First-principles data

At the PET-OMat-S+D3(BJ) (machine-learned potential) level, HgNa$_4$P$_2$ (R$\bar{3}$m) (uniaxial strain ε = +1.5% along [0001]) shows an energy relative to the unstrained cell of 1.207 meV/atom and a uniaxial stress, positive in tension of 1.010 GPa.

At the GGA-PBEsol level, CsK2AsO4 (I-42m) (+1% uniaxial strain along [110]) shows an energy relative to the unstrained cell of 0.075 meV/atom and a uniaxial stress, positive in tension of 0.135 GPa.